Computed values

LAK on r2SCAN geometries predicts that an O atom (bonded to 2 In, 1 Ga and 1 Zn; 3.85 Å from the defect) at an O vacancy holding one H (charge -1; as H on metal; the missing O was bonded to 2 Ga and 1 Zn; nearest metals Zn at 1.4 Å, Ga at 1.4 Å, Ga at 2.0 Å, Zn at 3.4 Å and Zn at 3.7 Å) in amorphous phase of InGaZnO4 (3 K/ps quench) (remark: such values missed their lab check; a learned potential made the glass; it may ionize in a larger cell; metals trap two of the electrons, and in HSE06 such forms are almost never as stable as charge +1) has a C_Q(¹⁷O) of 1.55 MHz.
HSE06 on r2SCAN geometries predicts that an O atom (bonded to 3 In and 1 Zn; 3.66 Å from the defect) at interstitial H (charge +1; as a hydroxyl; nearest metals In at 2.5 Å, In at 2.6 Å, In at 2.7 Å, In at 2.9 Å and In at 3.0 Å) in amorphous oxide of In and Zn in the atomic ratio 5:1 (remark: such values missed their lab check; a learned potential made the glass) has a C_Q(¹⁷O) of 3.45 MHz.
LAK on r2SCAN geometries predicts that an O atom (bonded to 2 In and 1 Ga; 2.78 Å from the defect) at an O vacancy holding two H (charge +2; as one H on metal and a hydroxyl; the missing O was bonded to 2 In, 1 Ga and 1 Zn; nearest metals Ga at 1.9 Å, Zn at 2.4 Å, In at 2.7 Å, In at 3.0 Å and In at 3.7 Å) in amorphous mixed oxide of indium, gallium and zinc in the atomic proportions 3:2:1 (remark: such values missed their lab check; a learned potential made the glass) has a C_Q(¹⁷O) of 4.74 MHz.
r2SCAN with semicore states gives an O atom (bonded to 3 In and 1 Ga at 1.94 to 2.27 Å) in amorphous oxide of In and Ga in the atomic ratio 1:2 (defect-free, quenched sample 2) (remark: such values missed their lab check; a learned potential made the glass) a C_Q(¹⁷O) of -2.20 MHz.
DFT-r2SCAN predicts that an O atom (bonded to 2 Ga and 1 Zn at 1.86 to 1.96 Å) (the lower in coupling of 2 such) in amorphous oxide of Ga and Zn in the atomic ratio 1:1 (defect-free, quenched sample 1) (remark: such values missed their lab check; a learned potential made the glass) has a C_Q(¹⁷O) of 6.06 MHz and a quadrupolar asymmetry of 0.68.
LAK on r2SCAN geometries predicts that an O atom (bonded to 2 Ga and 2 Zn; 3.21 Å from the defect) at an O vacancy (charge +2; the missing O was bonded to 1 In and 2 Zn; nearest metals In at 2.3 Å, Zn at 2.6 Å, Zn at 2.9 Å, Zn at 2.9 Å and Zn at 3.1 Å) in amorphous mixed oxide of indium, gallium and zinc in the atomic proportions 1:3:6 (remark: such values missed their lab check; a learned potential made the glass) has a C_Q(¹⁷O) of -1.55 MHz.
r2SCAN with semicore states predicts that an O atom (bonded to 3 In at 2.07 to 2.13 Å) in amorphous mixed oxide of indium, gallium and zinc in the atomic proportions 4:1:1 (defect-free, quenched sample 2) (remark: such values missed their lab check; a learned potential made the glass) has a C_Q(¹⁷O) of 3.96 MHz.
LAK on r2SCAN geometries gives an O atom (bonded to 1 In and 2 Ga at 1.84 to 2.05 Å) in amorphous mixed oxide of indium, gallium and zinc in the atomic proportions 1:1:2 (defect-free, quenched sample 1) (remark: such values missed their lab check; a learned potential made the glass) a C_Q(¹⁷O) of 5.43 MHz.
HSE06 on r2SCAN geometries predicts that an O atom (bonded to 2 In and 1 Ga at 1.89 to 2.09 Å) in amorphous mixed oxide of indium, gallium and zinc in the atomic proportions 2:2:1 (defect-free, quenched sample 6) (remark: such values missed their lab check; a learned potential made the glass) has a C_Q(¹⁷O) of 4.91 MHz.
LAK on r2SCAN geometries gives an O atom (bonded to 4 In at 2.05 to 2.35 Å) in In2O3 (amorphous) (defect-free, quenched sample 2) (remark: such values missed their lab check; a learned potential made the glass) a C_Q(¹⁷O) of -2.20 MHz.
DFT-r2SCAN predicts that an O atom (bonded to 2 In and 1 Ga; 3.53 Å from the defect) at interstitial H (charge -1; as a hydroxyl; nearest metals Ga at 2.4 Å, Zn at 2.5 Å, In at 2.6 Å, Zn at 2.7 Å and Ga at 3.1 Å) in amorphous In-Ga-Zn oxide (In:Ga:Zn = 2:1:1) (remark: such values missed their lab check; a learned potential made the glass; metals trap two of the electrons, and in HSE06 such forms are almost never as stable as charge +1; includes a lasting rearrangement of the glass) has a C_Q(¹⁷O) of 4.99 MHz and a quadrupolar asymmetry of 0.17.
DFT-r2SCAN gives an O atom (bonded to 2 Ga at 1.80 to 1.81 Å) in amorphous Ga-Zn oxide (Ga:Zn = 1:2) (defect-free, quenched sample 2) (remark: such values missed their lab check; a learned potential made the glass; the sign means little, as η is near 1) a C_Q(¹⁷O) of -4.66 MHz and a quadrupolar asymmetry of 0.91.
DFT-r2SCAN gives an O atom (bonded to 3 In and 2 Zn; to 3 In and 1 Zn without the defect; 3.13 Å from the defect) at an O vacancy (charge +2; the missing O was bonded to 2 In and 2 Zn; nearest metals In at 2.1 Å, Zn at 2.6 Å, Zn at 2.6 Å, In at 2.7 Å and Zn at 3.2 Å) in amorphous oxide of In and Zn in the atomic ratio 1:3 (remark: such values missed their lab check; a learned potential made the glass; includes a lasting rearrangement of the glass; the sign means little, as η is near 1) a C_Q(¹⁷O) of -3.15 MHz and a quadrupolar asymmetry of 0.93.
HSE06 on r2SCAN geometries gives an O atom (bonded to 3 Ga; 2.64 Å from the defect) at an O vacancy (charge +2; the missing O was bonded to 1 Ga and 2 Zn; nearest metals Ga at 2.3 Å, Zn at 2.9 Å, Ga at 2.9 Å, Zn at 2.9 Å and Ga at 3.3 Å) in amorphous oxide of Ga and Zn in the atomic ratio 5:1 (remark: such values missed their lab check; a learned potential made the glass) a C_Q(¹⁷O) of 6.51 MHz.
LAK on r2SCAN geometries predicts that an O atom (bonded to 1 Ga and 3 Zn; to 1 Ga and 2 Zn without the defect; 3.81 Å from the defect) at an O vacancy holding one H (charge +1; as H on metal; the missing O was bonded to 1 Ga and 3 Zn; nearest metals Ga at 1.7 Å, Zn at 2.1 Å, Zn at 2.1 Å, Zn at 2.3 Å and Ga at 3.0 Å) in amorphous mixed oxide of indium, gallium and zinc in the atomic proportions 1:3:2 (remark: such values missed their lab check; a learned potential made the glass) has a C_Q(¹⁷O) of -3.50 MHz.
HSE06 on r2SCAN geometries gives an O atom (bonded to 2 In and 1 Ga at 1.87 to 2.19 Å) in amorphous oxide of In and Ga in the atomic ratio 1:1 (defect-free, quenched sample 3) (remark: such values missed their lab check; a learned potential made the glass) a C_Q(¹⁷O) of 6.43 MHz.
DFT-r2SCAN gives an O atom (bonded to 4 In at 2.10 to 2.36 Å) in amorphous mixed oxide of indium, gallium and zinc in the atomic proportions 5:1:3 (defect-free, quenched sample 3) (remark: such values missed their lab check; a learned potential made the glass) a C_Q(¹⁷O) of 2.80 MHz and a quadrupolar asymmetry of 0.85.
DFT-r2SCAN gives an O atom (bonded to 3 In and 1 Zn; 3.68 Å from the defect) (the higher in coupling of 2 such) at interstitial H (charge -1; as a hydroxyl; nearest metals Zn at 2.3 Å, In at 2.4 Å, In at 2.7 Å, In at 2.8 Å and In at 3.0 Å) in amorphous mixed oxide of indium, gallium and zinc in the atomic proportions 3:1:2 (remark: such values missed their lab check; a learned potential made the glass; metals trap two of the electrons, and in HSE06 such forms are almost never as stable as charge +1; includes a lasting rearrangement of the glass) a C_Q(¹⁷O) of 3.95 MHz and a quadrupolar asymmetry of 0.03.
DFT-r2SCAN predicts that an O atom (bonded to 1 Ga and 2 Zn; 2.38 Å from the defect) at interstitial H (charge -1; as H on metal; nearest metals Ga at 1.6 Å, Ga at 2.1 Å, Ga at 2.9 Å, Zn at 3.1 Å and Zn at 3.2 Å) in amorphous oxide of Ga and Zn in the atomic ratio 2:1 (remark: such values missed their lab check; a learned potential made the glass; usually not the lowest form at this charge; includes a lasting rearrangement of the glass) has a C_Q(¹⁷O) of 5.42 MHz and a quadrupolar asymmetry of 0.82.
DFT-r2SCAN gives an O atom (bonded to 3 In at 2.02 to 2.16 Å) in amorphous In-Zn oxide (In:Zn = 1:1) (defect-free, quenched sample 1) (remark: such values missed their lab check; a learned potential made the glass) a C_Q(¹⁷O) of 5.30 MHz and a quadrupolar asymmetry of 0.63.
HSE06 on r2SCAN geometries gives an O atom (bonded to 1 In and 3 Zn; 2.27 Å from the defect) at interstitial H (charge -1; as a hydroxyl; nearest metals Zn at 2.4 Å, Zn at 2.5 Å, In at 2.5 Å, Zn at 2.5 Å and In at 2.9 Å) in amorphous In-Ga-Zn oxide (In:Ga:Zn = 5:1:6) (remark: such values missed their lab check; a learned potential made the glass; metals trap two of the electrons, and in HSE06 such forms are almost never as stable as charge +1; includes a lasting rearrangement of the glass) a C_Q(¹⁷O) of -1.82 MHz.
LAK on r2SCAN geometries gives an O atom (bonded to 3 Ga; 3.05 Å from the defect) (the lower in coupling of 2 such) at an O vacancy (charge 0; the missing O was bonded to 3 Ga; nearest metals Ga at 1.5 Å, Ga at 1.6 Å, Ga at 2.3 Å, In at 3.1 Å and Ga at 3.4 Å) in amorphous oxide of In and Ga in the atomic ratio 1:5 (remark: such values missed their lab check; a learned potential made the glass) a C_Q(¹⁷O) of 4.67 MHz.
HSE06 on r2SCAN geometries predicts that an O atom (bonded to 1 In and 2 Ga; 3.18 Å from the defect) at an O vacancy holding one H (charge +1; as H on metal; the missing O was bonded to 3 In and 1 Ga; nearest metals In at 2.1 Å, In at 2.4 Å, In at 2.5 Å, Ga at 3.2 Å and Ga at 3.4 Å) in amorphous oxide of In and Ga in the atomic ratio 3:1 (remark: such values missed their lab check; a learned potential made the glass; includes a lasting rearrangement of the glass) has a C_Q(¹⁷O) of 5.88 MHz.
HSE06 on r2SCAN geometries predicts that an O atom (bonded to 3 In and 1 Zn; 2.94 Å from the defect) at an O vacancy (charge 0; the missing O was bonded to 3 In; nearest metals In at 1.6 Å, In at 2.0 Å, In at 2.3 Å, In at 3.6 Å and In at 3.6 Å) in amorphous In-Zn oxide (In:Zn = 2:1) (remark: such values missed their lab check; a learned potential made the glass; it may ionize in a larger cell) has a C_Q(¹⁷O) of -2.82 MHz.